Computed values

Within r²SCAN, a (10-11)-oriented surface of rhombohedral V<sub>7</sub>Co<sub>6</sub> intermetallic [R-3m] (4.0 Å film) is found to have an electron work function of 4.2 eV.

Within HSE06, a (100)-oriented surface of tetragonal BaMgAu<sub>2</sub>Ga intermetallic [I-4m2] (6.6 Å film) is found to have an electron work function of 3.1 eV.

A (110)-oriented surface of orthorhombic MoPt<sub>3</sub> intermetallic [Pmmm] (4.5 Å film) was studied in HSE06, where its electron work function equals 5.4 eV.

Within LDA, a (11-20) film of BaRhCu<sub>2</sub> intermetallic (about 8 Å thick (on the ordered crystal's own axes), with Ag for the outermost Cu) is found to have an electron work function of 3.5 eV.

Within HSE06, a (001) film of Au<sub>3</sub>Cu<sub>2</sub> intermetallic (about 13 Å thick ({111} on the underlying tetragonal axes), with Ag for the outermost Au) is found to have an electron work function of 4.0 eV.

A (11-20)-oriented surface of trigonal IrCo<sub>4</sub>Ag<sub>3</sub> intermetallic [P3m1] (4.0 Å film) was studied in r2SCAN+rVV10, where its electron work function equals 4.4 eV.

Within HSE06, a (110)-oriented surface of tetragonal Pd<sub>3</sub>NiCu<sub>2</sub> intermetallic [P4/mmm] (6.2 Å film) is found to have an electron work function of 4.7 eV.

Within HSE06, a (11-20)-oriented surface of rhombohedral ZrInSeS [R3m] (7.2 Å film) is found to have an electron work function of 4.1 eV.

Within r²SCAN, the (110) surface of Ta5Fe [P4/mmm] (4.5 Å film) (remark: doubtful) is found to have an electron work function of 4.5 eV.

A (001)-oriented surface of orthorhombic zirconium nickel silicide (ZrNiSi<sub>2</sub>) [Cmcm] (3.8 Å film) was studied in BEEF-vdW, where its electron work function equals 4.8 eV.

The (110) surface of HfVAu4 [P4/mmm] (9.8 Å film) was studied in LDA, where its electron work function equals 5.0 eV.

Within BEEF-vdW, a (110)-oriented surface of tetragonal Hf<sub>5</sub>Ru<sub>4</sub>Co intermetallic [P4/mmm] (9.1 Å film) is found to have an electron work function of 4.5 eV.

Within MS-PBEl, the (10-10) surface of Sc3Ru2PdIn3 [P-62m] (13.2 Å film) is found to have an electron work function of 3.7 eV.

Within HSE06, a (010)-oriented surface of orthorhombic NiIn<sub>2</sub> intermetallic [Fddd] (4.7 Å film) (remark: doubtful: the k-mesh, or the interpolation on it, may be too coarse) is found to have an electron work function of 4.1 eV.

Within HSE06, the (100) surface of ScAlGe [C2/m] (8.2 Å film) is found to have an electron work function of 3.2 eV.

A (110) film of Zr<sub>4</sub>NS (about 8 Å thick ({100} on the underlying tetragonal axes)) was studied in r²SCAN, where its electron work function equals 3.1 eV.

A (100)-oriented surface of tetragonal strontium manganese antimonide (SrMnSb<sub>2</sub>) [P4/nmm] (4.4 Å film) was studied in PBEsol (remark: not the ground state), where its electron work function equals 4.0 eV.

A (11-20)-oriented surface of rhombohedral Sr<sub>2</sub>LaRh intermetallic [R3m] (10.4 Å film) was studied in N12, where its electron work function equals 2.3 eV.

A (101)-oriented surface of tetragonal La<sub>5</sub>Ga<sub>4</sub>Al intermetallic [P4/mmm] (14.6 Å film) was studied in HSE06, where its electron work function equals 3.2 eV.

The (010) surface of Au3In5Sb [Imm2] (13.9 Å film) was studied in LDA, where its electron work function equals 4.3 eV.

Within HSE06, a (001)-oriented surface of monoclinic W<sub>4</sub>Mo<sub>3</sub> intermetallic [C2/m] (15.6 Å film) is found to have an electron work function of 4.0 eV.

Within r²SCAN, a (100)-oriented surface of tetragonal RuRh<sub>2</sub>Pt intermetallic [I4/mmm] (9.5 Å film) is found to have an electron work function of 5.2 eV.

Within r²SCAN, a (100) film of TaWAu intermetallic (about 8 Å thick, with Cu for the outermost Au) is found to have an electron work function of 4.1 eV.

The (110) surface of AgCuAl3 [I4mm] (4.0 Å film) was studied in r²SCAN, where its electron work function equals 4.3 eV.